According to r²SCAN+rVV10, RbCoCl3 [P63/mmc] has a formation energy of -1.61 eV atom⁻¹.
At the DFT-r2SCAN level, EuFeC2 [Amm2] shows a formation energy of -0.12 eV atom⁻¹.
At the r²SCAN+U level, Mn5Li4O10 [C2/m] shows a formation energy of -2.07 eV atom⁻¹.
According to DFT-r2SCAN, double perovskite FeCoLa2O6 [R-3] has a formation energy of -2.69 eV atom⁻¹.
At the DFT-r2SCAN level, Cr4InLiO8 [F-43m] shows a formation energy of -2.33 eV atom⁻¹.
According to DFT-r2SCAN, Li3U4O12 [Im-3] has a formation energy of -3.18 eV atom⁻¹.
According to DFT-r2SCAN, LaCrOS [P4/nmm] has a formation energy of -2.32 eV atom⁻¹.
At the DFT-r2SCAN level, Tl4WO5 [Cc] shows a formation energy of -1.41 eV atom⁻¹.
According to DFT-HSE06, NaAl(CO3)(OH)2 [Imma] has a formation energy of -1.91 eV atom⁻¹. Experimentally, NaAl(CO3)(OH)2 (Imma) has a formation enthalpy of -1964 kJ/mol, or -2.0355 eV/atom (dawsonite, 298.15 K).
According to HSE06+D3, (C2H8N)2(Br2)Br2 [C2/m] has a formation energy of -0.33 eV atom⁻¹.
At the DFT-r2SCAN level, PtGdGe [Pnma] shows a formation energy of -1.17 eV atom⁻¹.
At the DFT-r2SCAN level, PtThP [I41md] shows a formation energy of -1.49 eV atom⁻¹.
According to DFT-r2SCAN, Pb2MgGd2 [P4/mbm] has a formation energy of -0.56 eV atom⁻¹.
According to r²SCAN+D4, As6O5Cl8 [P1] has a formation energy of -1.04 eV atom⁻¹.
At the DFT-r2SCAN level, NaB2F7 [C2] shows a formation energy of -3.10 eV atom⁻¹.
At the DFT-r2SCAN level, WZrC2 [P63/mmc] shows a formation energy of -0.51 eV atom⁻¹.
At the DFT-r2SCAN level, CrN2 [Fd-3m] (ISPIN = 1) shows a formation energy of 0.17 eV atom⁻¹.
According to DFT-r2SCAN, AuTm2 [Pnma] has a formation energy of -0.76 eV atom⁻¹.
At the r²SCAN+rVV10 level, Fe2CuLiSe4 [Pc] shows a formation energy of -0.54 eV atom⁻¹.
At the DFT-r2SCAN level, ordered LuSn1.5Ge0.5 [P21/m] shows a formation energy of -0.53 eV atom⁻¹.
According to r²SCAN+rVV10, LiSbSe2 [C2/c] has a formation energy of -0.72 eV atom⁻¹.
According to DFT-PBE, BiEu3N [Pm-3m] has a formation energy of -1.00 eV atom⁻¹.
According to DFT-HSE06, InCd2LiS4 [Cm] has a formation energy of -0.90 eV atom⁻¹.
At the DFT-r2SCAN level, ZnNb2Si [I4/mcm] shows a formation energy of -0.30 eV atom⁻¹.